Simulation summary

Crystal & Symmetry & Functional & Remark & Alloy formation enthalpy from the Cmcm parent compounds La$_4$NP$_2$Bi and La$_4$NP$_2$Sb [meV atom⁻¹] \\
\hline
orthorhombic La$_8$N$_2$P$_4$BiSb & Amm2 & r2SCAN & doubtful: it includes the strain energy of another functional's geometry & -0.174 \\